DFT results

1. ordered Cd0.5Hg0.5Se0.5Te0.5 (space group P3m1, #156), (11-20) face, d_slab = 4.6 Å: r²SCAN mean nearest-neighbour distance 2.623 Å, z_max − z_min of the slab's atomic positions 2.987 Å, separation of the closest pair of atoms 2.571 Å